In substituting for Hf near the a-HfO2/a-In2O3 interface, 1.3 Å into the amorphous HfO2 from interface 1, at a site bonded to 6 O, Fermi level at the VBM of amorphous In2O3, against tetragonal In and hcp Hf
functional: r²SCAN
remark: one site in one model; not converged with the cell's size; not checked against measurements
formation energy (q = +1): 6.62 eV
formation energy (q = 0): 7.62 eV
formation energy (q = -1): 8.03 eV

low-density a-InGaZnO4 (4.75 g/cm³) with interstitial O, at a site where it rests at charge 0 as a peroxide ion, with O bonded to Ga at 1.90 Å, In at 2.28 Å, and O bonded to Zn at 2.15 Å, In at 2.25 Å, In at 2.26 Å, Fermi level at the conduction band minimum, against ½O2
functional: HSE06 (relaxed in HSE06)
remark: a learned potential made the glass; not checked against measurements, and a related check on crystals missed; one site in one model; includes a lasting rearrangement of the glass
defect formation energy, q = -2: -1.83 eV

Rh(CF3C(O)CC(CF3)O)(CO)2 on Rh(100)
functional: r²SCAN+rVV10//rev-vdW-DF2
remark: the same calculation in rev-vdW-DF2 missed its lab check
formation energy relative to Rh(s), CH4(g), H2O(g), HF(g) and H2(g): 11.14 eV

CC(O)O adsorbed on Ir(100)
functional: rev-vdW-DF2
remark: this method missed its lab check
ΔEf (vs. CH4(g), H2O(g), H2(g)): 3.07 eV

interstitial C near the interface of nitrided SiO2 on 4H-SiC(11-20), 0.9 Å into the 4H-SiC from interface 2, bonded to 1 C + 2 Si at charge +2, bonded to 4 Si at charge -2, Fermi level at the VBM of 4H-SiC, against graphite
functional: HSE06
remark: one site in one model; the defect moves or rebonds away from this site; not checked against measurements
formation energy (q = +1): 3.72 eV
formation energy (q = 0): 4.86 eV

S on O's site near the interface of amorphous HfO2 on monolayer MoS2, 5.5 Å into the amorphous HfO2 from interface 2, at a site bonded to 3 Hf, Fermi level at the VBM of monolayer MoS2, against orthorhombic S8 and O2 molecules
functional: HISS
remark: one site in one model; not checked against measurements
formation energy (q = +3): 0.07 eV
formation energy (q = +1): 3.52 eV
formation energy (q = 0): 4.76 eV

Zn on Hf's site near the interface of amorphous HfO2 on amorphous In3GaZn2O8, 1.7 Å into the amorphous HfO2 from interface 2, at a site bonded to 6 O, Fermi level at the VBM of amorphous In3GaZn2O8, against hcp Zn and hcp Hf
functional: HISS
remark: one site in one model; a hybrid's energy for a metal is a doubtful reference; not checked against measurements
formation energy (q = +1): 8.04 eV
formation energy (q = 0): 9.32 eV
formation energy (q = -1): 11.93 eV

Al(CH3)2 on RuAl(100), Al termination, precovered with 3.1 (Cp) per nm², 1.61 nm² cell
functional: r²SCAN+rVV10//rev-vdW-DF2
remark: the same calculation in rev-vdW-DF2 missed its lab check on clean surfaces; an adsorbed state may be short-lived
ΔEf (vs. Al(s), CH4(g), H2(g)): 1.04 eV

CHCHC(ads) on Ni2Al3(10-11) with Al termination
functional: r²SCAN+rVV10//rev-vdW-DF2
remark: the same calculation in rev-vdW-DF2 missed its lab check
ΔE_form (ref. CH4(g) and H2(g)): 3.46 eV

single H trapped in an O vacancy in amorphous In2O3 (150-atom models), mean over sites, Fermi level at the conduction band minimum, against ½O2 and ½H2
functional: HSE06 (relaxed in HSE06)
remark: a learned potential made the glass; not checked against measurements; some of its traps are shallow in r2SCAN, and may ionise in a larger cell
defect formation energy, q = -1: 4.97 eV

SiH2Cl adsorbed on Si-terminated CoSi2(111) precovered with 5.4 Co per nm², 1.12 nm² cell
functional: RPBE//rev-vdW-DF2
remark: the same calculation in rev-vdW-DF2 missed its lab check on clean surfaces
ΔEf (vs. SiH4(g), HCl(g), H2(g)): -2.33 eV
coverage-induced change in adsorption energy from the clean surface (positive if weaker): -1.24 eV

an O vacancy near the interface of ZrO2/SiO2 on Si(001), 0.8 Å into the amorphous SiO2 from interface 3, the second interface of SiO2 with ZrO2, at a site bonded to 1 Si + 2 Zr, Fermi level at the VBM of Si, against O2 molecules
functional: r²SCAN
remark: one site in one model; not checked against measurements
formation energy (q = +1): 6.17 eV
formation energy (q = -1): 7.21 eV

SiHI2 on Ni-terminated δ-Ni2Si(100) (b < a < c setting) with 5.7 CO nm⁻² preadsorbed, 1.05 nm² cell
functional: optB88-vdW//rev-vdW-DF2
remark: the same calculation in rev-vdW-DF2 missed its lab check on clean surfaces; the layer rearranges into a higher form than its reference, and a lower one may exist
ΔEf (vs. HI(g), SiH4(g), H2(g)): -3.12 eV

adsorbed SiCl3 on the Si-terminated (10-12) surface of TaSi2 at a preadsorbed Si coverage of 7.9 atoms nm⁻², 1.53 nm² cell
functional: rev-vdW-DF2
remark: this method missed its lab check on clean surfaces
ΔEf (vs. HCl(g), SiH4(g), H2(g)): -2.99 eV
coverage-induced change in adsorption energy from the clean surface (positive if weaker): 0.31 eV

Ti(CH3)* on TiSi2(131) (C54 phase, Si/Ti termination, cell with a < b < c)
functional: RPBE//rev-vdW-DF2
remark: the same calculation in rev-vdW-DF2 missed its lab check
ΔEf (vs. Ti(s), CH4(g), H2(g)): 0.35 eV

interstitial O near the interface of Al2O3 on 4H-SiC(0001), 5.2 Å into the amorphous Al2O3 from interface 2, the C face, (000-1), of 4H-SiC against Al2O3, bonded to 2 Al at charge 0, bonded to 3 Al at charge -2, Fermi level at the VBM of 4H-SiC, against O2 molecules
functional: HSE06
remark: one site in one model; its depth differs with its charge; not checked against measurements
formation energy (q = -2): 1.02 eV

Si substituting for Ga near the a-SiO2/a-InGaZnO4 interface, 3.0 Å into the amorphous InGaZnO4 from interface 2, at a site bonded to 4 O, Fermi level at the VBM of amorphous InGaZnO4, against Si and α-Ga
functional: r²SCAN
remark: one site in one model; not checked against measurements
formation energy (q = +1): -4.38 eV

CN on C-precovered Mo(321) (9.0 C/nm²), 1.11 nm² cell
functional: rev-vdW-DF2
remark: this method missed its lab check on clean surfaces; the surface itself rearranges; the search may have missed a lower arrangement of the layer; may include a further rebuilding of the surface
ΔEf (vs. CH4(g), NH3(g), H2(g)): 0.93 eV
coverage-induced change in adsorption energy from the clean surface (positive if weaker): 0.58 eV

V_N near the Si2N2O/Si(001) interface, 4.3 Å into the amorphous Si2N2O from interface 1, at a site bonded to 3 Si, Fermi level at the VBM of Si, against N2 molecules
functional: HISS
remark: one site in one model; not checked against measurements
formation energy (q = +1): 3.38 eV
formation energy (q = 0): 3.89 eV
formation energy (q = -1): 5.25 eV

adsorbed SiH3 on iPr-dad-precovered (0.6 nm⁻²) Co/Si-terminated CoSi(100), 1.56 nm² cell, iPr-dad: 1,4-diisopropyl-1,4-diazabutadiene
functional: r²SCAN+rVV10//rev-vdW-DF2
remark: the same calculation in rev-vdW-DF2 missed its lab check on clean surfaces; the energy of spin polarization is rev-vdW-DF2's; the slab's lower magnetic state isn't used
ΔE_form (ref. SiH4(g) and H2(g)): -1.63 eV

interstitial N near the interface of HfO2/SiO2 on Si(001) (model 2), 0.3 Å into the amorphous SiO2 from interface 3, the second interface of SiO2 with HfO2, bonded to 1 Hf + 1 O + 1 Si at charge 0, bonded to 1 O + 2 Si at charge -1, Fermi level at the VBM of Si, against N2 molecules
functional: HSE06
remark: one site in one model; not checked against measurements
formation energy (q = 0): 3.36 eV

atomic N adsorbed on Ru(0001) precovered with 1.9 (MeCp) per nm², 1.59 nm² cell
functional: optB88-vdW//rev-vdW-DF2
remark: the same calculation in rev-vdW-DF2 missed its lab check on clean surfaces
ΔE_form (ref. NH3(g) and H2(g)): -0.40 eV

CH2CHC adsorbed on the ZrAl3(110) surface, D0₂₃ structure, Al-terminated
functional: RPBE//rev-vdW-DF2
remark: the same calculation in rev-vdW-DF2 missed its lab check
ΔE_form (ref. CH4(g) and H2(g)): 4.16 eV

interstitial-type O defect near the boundary of non-crystalline HfO2 on non-crystalline InGaZn4O7, 0.1 Å into the amorphous InGaZn4O7 from interface 2, bonded to 2 O at charge +2, bonded to 1 Ga + 1 Hf + 1 Zn at charge -2, Fermi level at the VBM of amorphous InGaZn4O7, against O2 molecules
functional: HISS
remark: one site in one model; not checked against measurements
formation energy (q = +2): -2.23 eV
formation energy (q = +1): -1.41 eV
formation energy (q = 0): 0.63 eV
formation energy (q = -1): 3.56 eV